First-principles data

α-cristobalite SiO2(101) with 4.9 single silanols per nm², etch step (*O)2HfF2 + HF(g) → (*O)HfF3 + *OH (HF breaking the Hf-O back bond; once the site has reacted with 1 HF; Hf in place of the reacting Si atom; the site also has a dative bond to *OH), 1.63 nm² cell | RPBE//r2SCAN+rVV10 (remark: not checked against measurements) | adsorption energy E_ads before reaction (negative = exothermic): -0.16 eV | E_rxn (product minus isolated reactants): -0.12 eV